Calculated properties

HSE12 run on potassium thallium bromide K2TlBr3 [Immm], (001)-oriented surface, film thickness 7.0 Å finished: ionization potential = 5.62 eV
HSE06 run on Li2O, (311) film, about 14 Å thick, with Cu for the outermost Li finished: ionization potential = 4.06 eV
HSE06 run on Bi2Te2Se [P2_1/m], (010)-oriented surface, film thickness 8.7 Å (remark: doubtful: the cells may differ in a second way, such as a distortion that only some of them made, so their differences needn't come from the stated change) finished: ionization potential = 5.76 eV
PBEsol run on sodium phosphide NaP [P2_12_12_1], (001)-oriented surface, film thickness 10.0 Å finished: ionization potential = 2.66 eV
LDA run on tin germanide SnGe [P6_3/mmc], (0001)-oriented surface, hydrogen-terminated film, 7.1 Å thick finished: ionization potential = 4.48 eV
r²SCAN run on barium zinc oxide BaZnO2 [Pna2_1], (100)-oriented surface, film thickness 12.6 Å finished: ionization potential = 2.85 eV
r²SCAN run on magnesium cadmium sulfide MgCd4S5 [I-4m2], (100)-oriented surface, film thickness 8.2 Å finished: ionization potential = 6.31 eV
HISS run on chromium aluminum selenide CrAlSe3 [P2_1/m], 2D slab, 2 ML finished: ionization potential = 6.48 eV
HSE06 run on In2HfO5, (001) film, about 11 Å thick (on the ordered crystal's own axes) finished: ionization potential = 7.07 eV
rSCAN run on magnesium mercury oxide MgHgO2 [C2/c], (001)-oriented surface, film thickness 10.7 Å finished: ionization potential = 6.06 eV
HSEsol run on WMoS4, sheet finished: ionization potential = 6.27 eV
LDA run on Sr2SeBr2, Te on the Br site in a sheet, 1 in every 14 substituted (remark: doubtful) finished: ionization potential = 6.25 eV